- cubic BaTiO3 in Pm-3m: DFT-PBE maximum phonon frequency at Γ (simulation cell) 706.5 cm-1
- BaPbBiSbS6 in Cm: PET-MAD-S 1.6 (machine-learned potential) maximum phonon frequency at Γ (simulation cell) 319.5 cm-1
- CaY2Se4 in P2/m: DFT-r2SCAN maximum phonon frequency at Γ (simulation cell) 234.7 cm-1
- V3Bi2 in R-3m: PET-MAD-S 1.6 (machine-learned potential) maximum phonon frequency at Γ (simulation cell) 245.0 cm-1
- ordered Cd0.5Mg0.5Te in P3m1: DFT-PBEsol maximum phonon frequency at Γ (simulation cell) 246.1 cm-1
- NiCuAg in Cmcm: DFT-PBE maximum phonon frequency at Γ (simulation cell) 235.0 cm-1
- Zn2SO in P-4m2: DFT-PBE maximum phonon frequency at Γ (simulation cell) 402.0 cm-1, E_mix (ref. ZnO and ZnS, both F-43m) 94.61 meV atom⁻¹
- WTe2, 2D sheet: Stillinger-Weber (force field) maximum phonon frequency at Γ (simulation cell) 263.8 cm-1
- ordered AlAs0.5P0.5 in P-4m2: GFN1-xTB (tight binding) maximum phonon frequency at Γ (simulation cell) 388.8 cm-1, E_mix (ref. AlP and AlAs, both F-43m) -28.20 meV atom⁻¹
- Ca4Cl5F3 in P-43m: DFT-PBEsol maximum phonon frequency at Γ (simulation cell) 286.0 cm-1
- ordered YbSe0.5S0.5 in P4/mmm: PET-OMat-S (machine-learned potential) maximum phonon frequency at Γ (simulation cell) 236.1 cm-1, E_mix (ref. YbSe and YbS, both Fm-3m) 28.14 meV atom⁻¹
- ordered HgSe0.25S0.75 in P-43m: revPBE maximum phonon frequency at Γ (simulation cell) 247.9 cm-1, E_mix (ref. HgS and HgSe, both F-43m) 3.916 meV atom⁻¹
- GaAlO3 in R3c: DFT-PBEsol maximum phonon frequency at Γ (simulation cell) 702.4 cm-1
- Ba3SrF4I4 in I4mm: DFT-PBE maximum phonon frequency at Γ (simulation cell) 269.1 cm-1
- YScAl2N4 in Pmm2: PET-OMat-S+D3(BJ) (machine-learned potential) maximum phonon frequency at Γ (simulation cell) 715.3 cm-1
- GeHfSn2O8 in P-4m2: MACE-MPA-0 (machine-learned potential) maximum phonon frequency at Γ (simulation cell) 905.8 cm-1
- Y2Sc3AlIn2N8 in Pmm2: PET-OMat-S (machine-learned potential) maximum phonon frequency at Γ (simulation cell) 644.6 cm-1
- ZnSiO3 in C2/m: rigid-ion Morse (force field) (remark: doubtful: it relaxed to a cell whose proportions differ from the given one's by over 8%) maximum phonon frequency at Γ (simulation cell) 967.1 cm-1
- AgGaSeS in I212121: DFT (LDA) maximum phonon frequency at Γ (simulation cell) 342.6 cm-1
- orthorhombic BaCl2: DFT-PBEsol maximum phonon frequency at Γ (simulation cell) 204.5 cm-1
- SiGeN2O in P21: DFT (LDA) maximum phonon frequency at Γ (simulation cell) 1006 cm-1, E_mix (ref. Si2N2O and Ge2N2O, both Cmc21) 1.957 meV atom⁻¹
- ZrTiSeS3 in Amm2: GFN1-xTB (tight binding) (remark: doubtful: it relaxed to a cell whose proportions differ from the given one's by over 8%) maximum phonon frequency at Γ (simulation cell) 355.8 cm-1, E_mix (ref. ZrTiS4 and ZrTiSe4, both Cmmm) -30.70 meV atom⁻¹
- Li3AgF4 in Im-3m: SevenNet-0 (machine-learned potential) maximum phonon frequency at Γ (simulation cell) 381.1 cm-1
- rock salt InN in Fm-3m: DFT-PBEsol maximum phonon frequency at Γ (simulation cell) 479.1 cm-1